First-principles data

* intermetallic VRu3 in No. 44: PET-OMat-S (machine-learned potential) shear modulus (Hill average) 124.9 GPa, Young's modulus (Hill average) 325.1 GPa, Poisson's ratio (Hill average) 0.302, longitudinal speed of sound in a polycrystal 6.395 km/s, transverse speed of sound in a polycrystal 3.408 km/s, elastic Debye temperature 474.0 K
* SrCoSn2Ge (strontium cobalt tin germanide) in No. 107: PET-OMat-S (machine-learned potential) shear modulus (Hill average) 31.25 GPa, Young's modulus (Hill average) 80.51 GPa, elastic constant C11 104.5 GPa, elastic constant C12 34.06 GPa, elastic constant C13 45.90 GPa, elastic constant C33 110.5 GPa
* Li3Ge (lithium germanide) in No. 225: MACE-MPA-0 (machine-learned potential) shear modulus (Hill average) 20.57 GPa, Young's modulus (Hill average) 49.67 GPa, elastic constant C11 36.93 GPa, elastic constant C12 23.99 GPa, elastic constant C44 42.31 GPa, Poisson's ratio (Hill average) 0.207
* In3AuSb2Te2 in No. 115: PBEsol shear modulus (Hill average) 17.18 GPa, Young's modulus (Hill average) 45.83 GPa, elastic constant C11 73.34 GPa, elastic constant C12 26.15 GPa, elastic constant C13 38.77 GPa, elastic constant C33 60.13 GPa
* Co2Ga2Se5 in P-3m1: LDA (remark: doubtful) shear modulus (Hill average) 24.25 GPa, Young's modulus (Hill average) 62.93 GPa, elastic constant C11 122.6 GPa, elastic constant C12 46.36 GPa, elastic constant C13 24.90 GPa, elastic constant C33 62.56 GPa
* Fe7Si (iron silicide) in No. 139: r2SCAN (remark: doubtful) shear modulus (Hill average) 71.21 GPa, Young's modulus (Hill average) 187.4 GPa, elastic constant C11 307.0 GPa, elastic constant C12 59.84 GPa, elastic constant C13 144.4 GPa, elastic constant C33 213.7 GPa
* intermetallic TiZnBi in No. 139: PET-MAD-S 1.6 (machine-learned potential) shear modulus (Hill average) 44.29 GPa, Young's modulus (Hill average) 111.4 GPa, elastic constant C11 123.5 GPa, elastic constant C12 57.27 GPa, elastic constant C13 44.47 GPa, elastic constant C33 151.6 GPa
* W2LaSiGeC in No. 99: PET-OMat-S (machine-learned potential) shear modulus (Hill average) 87.23 GPa, Young's modulus (Hill average) 220.7 GPa, elastic constant C11 349.0 GPa, elastic constant C12 73.13 GPa, elastic constant C13 85.42 GPa, elastic constant C33 238.7 GPa
* Pd6Ge2Si in No. 189: PET-OMat-S (machine-learned potential) shear modulus (Hill average) 44.22 GPa, Young's modulus (Hill average) 121.2 GPa, elastic constant C11 213.9 GPa, elastic constant C12 132.4 GPa, elastic constant C13 139.6 GPa, elastic constant C33 161.9 GPa
* Zr5Cu2Al in I4/mmm: PET-OMat-S (machine-learned potential) shear modulus (Hill average) 39.20 GPa, Young's modulus (Hill average) 104.1 GPa, elastic constant C11 140.0 GPa, elastic constant C12 72.27 GPa, elastic constant C13 88.30 GPa, elastic constant C33 129.6 GPa
* SrHF in P4/nmm: PBEsol shear modulus (Hill average) 30.24 GPa, Young's modulus (Hill average) 76.12 GPa, elastic constant C11 93.79 GPa, elastic constant C12 34.09 GPa, elastic constant C13 31.18 GPa
* Mg2PbCl6 (magnesium lead chloride) in No. 162: LDA shear modulus (Hill average) 16.23 GPa, Young's modulus (Hill average) 43.35 GPa, elastic constant C11 71.39 GPa, elastic constant C12 37.15 GPa, elastic constant C13 33.73 GPa
* Be3Cd3SSe5 in No. 8: MACE-MPA-0 (machine-learned potential) shear modulus (Hill average) 24.11 GPa, Young's modulus (Hill average) 63.61 GPa, Poisson's ratio (Hill average) 0.319, longitudinal speed of sound in a polycrystal 4.327 km/s, transverse speed of sound in a polycrystal 2.231 km/s, elastic Debye temperature 263.0 K
* intermetallic NiAu8 in No. 139: EAM (force field) shear modulus (Hill average) 32.39 GPa, Young's modulus (Hill average) 91.32 GPa, elastic constant C11 222.1 GPa, elastic constant C12 126.4 GPa, elastic constant C13 156.7 GPa, elastic constant C33 191.7 GPa
* Cr6InP (chromium indium phosphide) in No. 200: r2SCAN shear modulus (Hill average) 106.1 GPa, Young's modulus (Hill average) 270.4 GPa, elastic constant C44 101.1 GPa, transverse speed of sound in a polycrystal 3.709 km/s, elastic Debye temperature 532.4 K
* intermetallic MgLa2Cu3Al4 in No. 115: r2SCAN shear modulus (Hill average) 38.43 GPa, Young's modulus (Hill average) 99.07 GPa, elastic constant C11 124.8 GPa, elastic constant C12 48.46 GPa, elastic constant C13 63.41 GPa, elastic constant C33 104.2 GPa